Within r²SCAN+U, Ca8Fe5Al3O20 (P1) is found to have a bulk modulus K of 144 GPa.